Calculated properties

## yttrium palladium bromide Y7PdBr12 (space group No. 148)
r2SCAN+rVV10 results
average atomic basin volume of yttrium from Bader analysis: 16.4 Å³
average atomic basin volume of palladium from Bader analysis: 37.4 Å³
average atomic basin volume of bromine from Bader analysis: 37.7 Å³

## intermetallic Nb2V3Cr (space group No. 166)
DFT (r2SCAN) results
average atomic basin volume of niobium from Bader analysis: 16.6 Å³
average atomic basin volume of vanadium from Bader analysis: 13.3 Å³
average atomic basin volume of chromium from Bader analysis: 15.7 Å³

## Er(IO3)3 (space group No. 14)
DFT (r2SCAN) results
average atomic basin volume of erbium from Bader analysis: 12.5 Å³
average atomic basin volume of iodine from Bader analysis: 16.4 Å³
average atomic basin volume of oxygen from Bader analysis: 15.0 Å³

## calcium lanthanum nitride CaLa5N6 (space group No. 12)
DFT (r2SCAN) results
average atomic basin volume of calcium from Bader analysis: 13.3 Å³
average atomic basin volume of lanthanum from Bader analysis: 19.8 Å³
average atomic basin volume of nitrogen from Bader analysis: 17.5 Å³

## manganese chromium fluoride MnCrF5 (space group No. 15)
r2SCAN+U results
average atomic basin volume of manganese from Bader analysis: 10.0 Å³
average atomic basin volume of chromium from Bader analysis: 7.6 Å³
average atomic basin volume of fluorine from Bader analysis: 14.6 Å³

## intermetallic La2Ir3PdAl4 (space group No. 115)
DFT (r2SCAN) results
average atomic basin volume of lanthanum from Bader analysis: 20.8 Å³
average atomic basin volume of iridium from Bader analysis: 32.3 Å³
average atomic basin volume of palladium from Bader analysis: 22.8 Å³
average atomic basin volume of aluminum from Bader analysis: 7.2 Å³

## potassium barium iodide K6BaI8 (space group No. 225)
r2SCAN+rVV10 results
average atomic basin volume of potassium from Bader analysis: 23.0 Å³
average atomic basin volume of barium from Bader analysis: 29.2 Å³
average atomic basin volume of iodine from Bader analysis: 62.3 Å³

## Na2Cu(SeO4)2 (space group No. 2)
r2SCAN+U results
average atomic basin volume of sodium from Bader analysis: 8.9 Å³
average atomic basin volume of copper from Bader analysis: 12.0 Å³
average atomic basin volume of selenium from Bader analysis: 8.1 Å³
average atomic basin volume of oxygen from Bader analysis: 16.9 Å³

## actinium indium fluoride AcInF6 (space group No. 225)
DFT (r2SCAN) results
average atomic basin volume of indium from Bader analysis: 11.2 Å³
average atomic basin volume of actinium from Bader analysis: 23.5 Å³
average atomic basin volume of fluorine from Bader analysis: 18.1 Å³

## C12H18F4O6 (space group No. 18)
r2SCAN+rVV10 results
average atomic basin volume of carbon from Bader analysis: 6.7 Å³
average atomic basin volume of hydrogen from Bader analysis: 5.9 Å³
average atomic basin volume of oxygen from Bader analysis: 15.4 Å³
average atomic basin volume of fluorine from Bader analysis: 15.8 Å³

## intermetallic Y7Mg2Co2 (space group No. 44)
DFT (r2SCAN) results
average atomic basin volume of yttrium from Bader analysis: 23.4 Å³
average atomic basin volume of magnesium from Bader analysis: 35.5 Å³
average atomic basin volume of cobalt from Bader analysis: 33.5 Å³

## intermetallic Rh6Zn5Al (space group No. 65)
DFT (r2SCAN) results
average atomic basin volume of rhodium from Bader analysis: 17.0 Å³
average atomic basin volume of zinc from Bader analysis: 10.4 Å³
average atomic basin volume of aluminum from Bader analysis: 5.3 Å³

## intermetallic La3Sn4 (space group No. 63)
DFT (r2SCAN) results
average atomic basin volume of lanthanum from Bader analysis: 25.9 Å³
average atomic basin volume of tin from Bader analysis: 35.4 Å³

## intermetallic La3Ir7Cu2 (space group No. 166)
DFT (r2SCAN) results
average atomic basin volume of lanthanum from Bader analysis: 18.9 Å³
average atomic basin volume of iridium from Bader analysis: 19.2 Å³
average atomic basin volume of copper from Bader analysis: 11.9 Å³

## Sc3InAl2 (space group P4/mmm)
DFT (r2SCAN) results
average atomic basin volume of scandium from Bader analysis: 13.2 Å³
average atomic basin volume of indium from Bader analysis: 29.3 Å³
average atomic basin volume of aluminum from Bader analysis: 26.5 Å³

## CuAg4 (space group P4/nmm)
DFT (r2SCAN) results
average atomic basin volume of copper from Bader analysis: 12.2 Å³
average atomic basin volume of silver from Bader analysis: 17.1 Å³

## intermetallic ScZrPd (space group No. 99)
DFT (r2SCAN) results
average atomic basin volume of scandium from Bader analysis: 12.0 Å³
average atomic basin volume of zirconium from Bader analysis: 22.4 Å³
average atomic basin volume of palladium from Bader analysis: 24.9 Å³

## Hf3TiC2As2 (space group No. 156)
DFT (r2SCAN) results
average atomic basin volume of hafnium from Bader analysis: 12.4 Å³
average atomic basin volume of titanium from Bader analysis: 9.4 Å³
average atomic basin volume of carbon from Bader analysis: 14.9 Å³
average atomic basin volume of arsenic from Bader analysis: 22.6 Å³

## Ta2V4Ga3N3 (space group C2/c)
DFT (r2SCAN) results
average atomic basin volume of tantalum from Bader analysis: 14.0 Å³
average atomic basin volume of vanadium from Bader analysis: 9.6 Å³
average atomic basin volume of gallium from Bader analysis: 17.5 Å³
average atomic basin volume of nitrogen from Bader analysis: 9.8 Å³

## intermetallic Ni5ZnGa2 (space group No. 139)
DFT (r2SCAN) results
average atomic basin volume of nickel from Bader analysis: 11.5 Å³
average atomic basin volume of zinc from Bader analysis: 10.9 Å³
average atomic basin volume of gallium from Bader analysis: 11.4 Å³

## spinel zinc rhodium oxide
DFT (r2SCAN) results
average atomic basin volume of zinc from Bader analysis: 11.3 Å³
average atomic basin volume of rhodium from Bader analysis: 11.5 Å³
average atomic basin volume of oxygen from Bader analysis: 10.7 Å³

## CrPt9Zn2 (space group P4/mmm)
DFT (r2SCAN) results
average atomic basin volume of chromium from Bader analysis: 9.3 Å³
average atomic basin volume of platinum from Bader analysis: 16.5 Å³
average atomic basin volume of zinc from Bader analysis: 9.8 Å³

## intermetallic Y4Co4In (space group No. 12)
DFT (r2SCAN) results
average atomic basin volume of yttrium from Bader analysis: 17.1 Å³
average atomic basin volume of cobalt from Bader analysis: 22.4 Å³
average atomic basin volume of indium from Bader analysis: 25.8 Å³

## PtTi3Se6 (space group R-3)
DFT (r2SCAN) results
average atomic basin volume of platinum from Bader analysis: 18.8 Å³
average atomic basin volume of titanium from Bader analysis: 9.8 Å³
average atomic basin volume of selenium from Bader analysis: 25.9 Å³

## strontium bismuth vanadium oxide Sr2BiV3O11 (space group No. 2)
DFT (r2SCAN) results
average atomic basin volume of strontium from Bader analysis: 16.9 Å³
average atomic basin volume of bismuth from Bader analysis: 17.0 Å³
average atomic basin volume of vanadium from Bader analysis: 7.5 Å³
average atomic basin volume of oxygen from Bader analysis: 15.7 Å³

## KPdPS4 (space group I4/mcm)
r2SCAN+rVV10 results
average atomic basin volume of potassium from Bader analysis: 20.7 Å³
average atomic basin volume of palladium from Bader analysis: 23.1 Å³
average atomic basin volume of phosphorus from Bader analysis: 10.5 Å³
average atomic basin volume of sulfur from Bader analysis: 30.1 Å³

## thallium chromium selenide Tl3CrSe3 (space group No. 11)
r2SCAN+rVV10 results
average atomic basin volume of thallium from Bader analysis: 30.7 Å³
average atomic basin volume of chromium from Bader analysis: 11.2 Å³
average atomic basin volume of selenium from Bader analysis: 27.5 Å³

## niobium gallium carbide Nb4GaC2 (space group No. 166)
DFT (r2SCAN) results
average atomic basin volume of niobium from Bader analysis: 14.6 Å³
average atomic basin volume of gallium from Bader analysis: 19.8 Å³
average atomic basin volume of carbon from Bader analysis: 11.2 Å³

## cesium lutetium tungsten oxide CsLuW2O8 (space group No. 13)
DFT (r2SCAN) results
average atomic basin volume of cesium from Bader analysis: 33.9 Å³
average atomic basin volume of lutetium from Bader analysis: 11.3 Å³
average atomic basin volume of tungsten from Bader analysis: 9.5 Å³
average atomic basin volume of oxygen from Bader analysis: 14.4 Å³

## 1T-tantalum disulfide (space group No. 164)
r2SCAN+rVV10 results
average atomic basin volume of tantalum from Bader analysis: 12.1 Å³
average atomic basin volume of sulfur from Bader analysis: 23.1 Å³

## intermetallic Ca3Pt2Ga3 (space group No. 63)
DFT (r2SCAN) results
average atomic basin volume of calcium from Bader analysis: 14.4 Å³
average atomic basin volume of platinum from Bader analysis: 30.1 Å³
average atomic basin volume of gallium from Bader analysis: 23.3 Å³

## rubidium cerium tin sulfide Rb2CeSnS4 (space group No. 10)
r2SCAN+rVV10 results
average atomic basin volume of rubidium from Bader analysis: 28.0 Å³
average atomic basin volume of cerium from Bader analysis: 19.1 Å³
average atomic basin volume of tin from Bader analysis: 22.4 Å³
average atomic basin volume of sulfur from Bader analysis: 32.4 Å³